First-principles data

formula	space group	system	functional	remark	result
Co2AuSn	P4/mmm	+1% biaxial strain in the (100) plane	LDA (VWN)	-	electronic density of states near the Fermi level (within about 0.2 eV) 0.935 states/eV per atom; average Fermi velocity 1.826 10⁵ m/s; spin polarization near the Fermi level -67.56 %; largest local magnetic moment (spin contribution) 0.638 μB
MgRhSi2	P21/m	-	r²SCAN	-	electronic density of states near the Fermi level (within about 0.2 eV) 0.312 states/eV per atom
VCrMnGe	F-43m	-2.4% uniaxial strain along [110]	GGA-PBEsol	doubtful	electronic density of states near the Fermi level (within about 0.2 eV) 0.809 states/eV per atom; average Fermi velocity 1.999 10⁵ m/s; spin polarization near the Fermi level -66.57 %; largest local magnetic moment (spin contribution) 1.317 μB; MAE per atom (> 0 for easy axis) -0.004 meV atom⁻¹; K_MCA (> 0 for an easy axis) -0.057 MJ/m³
Mg3YLu2Rh2Au	Amm2	-	r²SCAN	-	electronic density of states near the Fermi level (within about 0.2 eV) 0.528 states/eV per atom
Ge2Ga2Te5	P-3m1	biaxially strained by -0.5% in the (0001) plane	r²SCAN+rVV10	-	electronic density of states near the Fermi level (within about 0.2 eV) 0.345 states/eV per atom; ⟨σ∥⟩ (tension positive) -0.455 GPa
NbW	Cmmm	-	vdW-DF-cx	-	electronic density of states near the Fermi level (within about 0.2 eV) 0.623 states/eV per atom; average Fermi velocity 7.561 10⁵ m/s
ε1-Cu3Ge	Pmmn	under uniaxial strain of +2% in the [100] direction	SOGGA11	-	electronic density of states near the Fermi level (within about 0.2 eV) 0.277 states/eV per atom
hexagonal MoP	-	(11-20) plane strained biaxially by +2%, remaining dimensions unchanged	GGA-PBEsol	-	electronic density of states near the Fermi level (within about 0.2 eV) 0.409 states/eV per atom; average Fermi velocity 5.994 10⁵ m/s; ΔE vs. the undeformed cell 20.00 meV atom⁻¹; ⟨σ∥⟩ (tension positive) 11.04 GPa
HfRh4In2Si	P4/mmm	biaxially strained by -2% in the (001) plane	rVV10	-	electronic density of states near the Fermi level (within about 0.2 eV) 0.436 states/eV per atom
WNi7	Fm-3m	[111] axis strained by +2.4%, remaining dimensions unchanged	LDA	-	electronic density of states near the Fermi level (within about 0.2 eV) 1.176 states/eV per atom
Cd4Bi2O	I4/mmm	-	r²SCAN	-	electronic density of states near the Fermi level (within about 0.2 eV) 0.262 states/eV per atom
HfWS2Te2	P3m1	-	HSE	-	electronic density of states near the Fermi level (within about 0.2 eV) 0.174 states/eV per atom
WTe3	Cmcm	-	rVV10	-	electronic density of states near the Fermi level (within about 0.2 eV) 0.445 states/eV per atom; GH 25.00 GPa; isotropic Young's modulus in the Voigt–Reuss–Hill (VRH) scheme 63.15 GPa; Poisson's ratio from the Hill-averaged bulk and shear moduli 0.263
W2ReS4Se2	Cm	-	rev-vdW-DF2	-	electronic density of states near the Fermi level (within about 0.2 eV) 0.470 states/eV per atom
Zr6GaP2	P-62m	-	HSE	doubtful: the average over energy may be far from the value at the Fermi level itself, and can even change the other way	electronic density of states near the Fermi level (within about 0.2 eV) 0.215 states/eV per atom
BaPb	P63/mmc	-	HSE	doubtful	electronic density of states near the Fermi level (within about 0.2 eV) 0.780 states/eV per atom; average Fermi velocity 6.660 10⁵ m/s